monoclinic ZrO₂ (P2₁/c), defect pair of an oxygen vacancy and a substitutional niobium impurity at the zirconium site (V_{O}–Nb_{Zr}), minimum-energy configuration at every charge state | DFT (r2SCAN) (remark: not checked against measurements) | relaxation volume for q = +1, EF at the VBM: -5.8 Å3 | relaxation volume for q = +1, EF at the CBM: -5.7 Å3 | formation energy shift per percent of tensile biaxial (001) strain, q = +1, at EF = EV: 104 meV/% | formation energy strain slope, uniaxial tension ∥ [100], q = +1, EF − E_VBM = 0: 56 meV/%
C₂H₂* → 2 CH* on Al-terminated Ni₂Al₃(10-11) | optB88-vdW//rev-vdW-DF2 (remark: the same calculation in rev-vdW-DF2 missed its lab check) | activation energy from the adsorbed reactant: 1.94 eV | transition-state energy referenced to the vapour-phase reactant: -1.00 eV
clean W(110) surface, surface W atom (bonded to 10 W, and to C and Al of the adsorbate; 0.1 Å above the adsorbate-free surface's top heavy atom; one of 2 alike) beside intact adsorbed AlMe3, at a coverage of 0.88/nm² | r²SCAN ΔSCF on r²SCAN+rVV10 geometries (remark: its lab check passed, but had no case like this; at best metastable, as a reacted form is lower) | BE(W 4f7/2) relative to the Fermi edge with single-line experimental calibration: 31.23 eV | W 4f7/2 core-level shift with respect to the substrate line: -0.16 eV | W 4f7/2 CLS in the initial-state approximation, relative to the substrate peak: 0.01 eV | relaxation contribution to the W 4f7/2 chemical shift with respect to the substrate peak: -0.17 eV
H-passivated Ge(100)-(2×1), each dimer atom bonded to one H, reaction Ge-H* + Si2Cl6 → Ge-Cl* + SiH(SiCl3)Cl2 (ligand's swap with surface hydrogen; SiCl3 = trichlorosilyl), surface supercell of 1.28 nm² | HSE06-D3(BJ)//r²SCAN+rVV10 with a ωB97M-V cluster correction (remark: not checked against measurements) | Ea from the adsorbed state: 1.49 eV | apparent activation energy (TS relative to the separated reactants): 0.77 eV | Eb,rev referenced to the adsorbed products: 1.34 eV | overall barrier height, largest energy difference between any state and a later, higher one, counting desorption: 1.49 eV
reaction Ir(CH2CH)(C2H4)(acac)* → Ir(C2H4)(acac)* + CH2CH* on Ir(100), acac: acetylacetonate | harmonic transition-state theory on RPBE//rev-vdW-DF2 | log10 of the forward rate constant in s⁻¹ at 200 °C: 5.0 | log10 of the forward rate constant in s⁻¹ at 300 °C: 6.5 | log10 of the forward rate constant in s⁻¹ at 400 °C: 7.6 | log₁₀(k_−1/s⁻¹), reverse step, per site with θ = 1 for each reacting adsorbate, T = 300 °C: 2.1
amorphous HfO2 with 6.7 F per nm², surface Hf atom (bonded to 3 O and 3 F, and to N of the adsorbate; 2.7 Å below the adsorbate-free surface's top heavy atom) beside intact adsorbed NH3, coverage 0.84 per nm² | HSE06 ΔSCF on r²SCAN+rVV10 geometries (remark: its lab check passed, but had no case like this; one small patch, and a learned potential made the glass; the surface is metastable, as it has a lower form; a bond of the surface opens; less sure for a transition metal in a compound) | Hf 4f7/2 core-level shift with respect to the substrate line: 0.64 eV
SiO2 on Si3N4, Si atom (bonded to 4 N at 1.69 to 1.94 Å; 2.7 Å from the defect's centre; 6.4 Å into the amorphous Si3N4 from the other interface) at an N vacancy (charge +1; 6.2 Å into the amorphous Si3N4 from the interface) in a stack | PBEsol ΔSCF on HSE06 geometries (remark: atoms' shifts narrowly missed their lab check; one small model of the interface; the frozen core made Si's shifts 12% too large in test molecules) | Si 2p binding energy shift with respect to the same atom without the defect: 0.77 eV | initial-state term of ΔEB(Si 2p) relative to the same atom in the defect-free model: 0.80 eV | final-state contribution to the Si 2p core-level shift relative to the same atom without the defect: -0.03 eV
amorphous SiO2 with 4.1 OH per nm², band of the Si-O stretch of OH bonded to Si (mixed with the motion of the slab's own bonds; the 3rd highest in wavenumber of 3 such; one mode per cell) at the reacting site after the step O-H* + HfCl4 → O-HfCl3* + HCl, 1.5 nm² cell | DFT (PBEsol) (remark: such values missed their lab check in r2SCAN+rVV10; one small patch, and a learned potential made the glass; the product may have lower forms) | ν̃_harm: 914 1/cm
gas-phase abstraction Ru(EtCp)2 + F → Ru(cyclo[C(CHCH3)CHCHCHCH])(EtCp) + HF | ωB97X-D3(BJ) | Hirshfeld charge of Ru in the first product: 0.30 e | new F–H bond length in the second product: 0.93 Å | MBO of the newly formed F–H bond in product 2: 0.97 | q_Hirshfeld(F) in product 2: -0.22 e
otherwise clean GaN(10-10), with one Si atom in the nearest like top site that isn't bonded to the site, reaction H* + H* → H2(g) (recombinative desorption) at two bonded surface atoms (Ga-H and N-H), 1.32 nm² cell | transition-state theory on RPBE//r²SCAN+rVV10 (remark: r2SCAN+rVV10 missed its lab check on barriers) | log10(k/s⁻¹) at 700 °C: 1.5 | log10(k/s⁻¹) at 900 °C: 3.6 | log10(k/s⁻¹) at 1100 °C: 5.0
face-centered cubic Co, substitutional silver impurity (Ag_{Co}) | RPBE (remark: this method missed its lab check) | one third of the trace of the isotropic elastic dipole tensor, Tr(P)/3 (positive if the defect expands the lattice): 8.4 eV
zinc blende GaAs, defect pair of a substitutional silicon impurity at the gallium site and a substitutional beryllium impurity at the gallium site (Si_{Ga}–Be_{Ga}), charge 0, Cs symmetry, local vibrational mode: the highest of 6 | DFT (r2SCAN) | ν_harm: 483 1/cm | ω_harm (64-site cell, 1 k-point): 492 1/cm
SiGe (F-43m) with Cd on 3.12% of the Ge sites (7.3×10²⁰ cm⁻³), ordered alloy, periodic array of neutral dopants, at the undoped r2SCAN lattice, no spin-orbit coupling | TASK on r²SCAN geometries (remark: not checked against measurements) | EV − EF (undoped host with the same number of holes in jellium): 0.498 eV
hydrogenated amorphous silicon, with 10% H (modelled as H12Si108), reaction Si-Si + H2S → Si-SH + H-Si of one molecule with one Si-Si bond, at one 2.35 Å bond picked for a low transition state, with the attacked Si bonded to 4 Si, and the leaving Si to 4 Si at angles of 99°, 104° and 119° to the bond, before the molecule comes | r²SCAN+rVV10 (remark: a learned potential made the glass) | net atomic charge on the attacked Si (Bader): -0.11 e | Bader charge on the leaving Si atom: 0.11 e
SiO₂ on Si₀.₇₅Ge₀.₂₅(110) pseudomorphic to Si, Si atom (bonded to 4 Si at 2.35 to 2.42 Å; 1.3 Å from the defect's centre; 0.5 Å into the Si0.75Ge0.25 from the interface) at an O vacancy (charge 0; 0.6 Å into the amorphous SiO2 from the interface) in a stack | hybrid DFT (HSE06) (remark: one small model of the interface) | silicon partial atomic charge (IAO scheme, ground state): -0.18 e
perovskite SrTiO₃ with 4 Sr replaced by Ba in a supercell of 8 formula units, one quasi-random cell, (110) film clamped to the lattice of SrRuO3, space group Ama2, pseudocubic axes a ≤ b | r²SCAN+rVV10 (remark: this method missed its lab check; functionals give different space groups; for one orientation of the dopants; the cell is polar, so this may be a frozen ferroelectric's response; r2SCAN+rVV10 missed a lab check of how strain shifts anatase's soft mode; omits the quantum motion that keeps real SrTiO3 non-polar) | soft-mode frequency (E ∥ a): 158 1/cm | soft-mode frequency (E ∥ b): 158 1/cm | soft-mode frequency ωs in the c direction: 68 1/cm | soft-mode share of the a-axis lattice permittivity: 0.23 | soft-mode share of the b-axis lattice permittivity: 0.23 | soft-mode fraction of the ionic dielectric constant along c: 0.96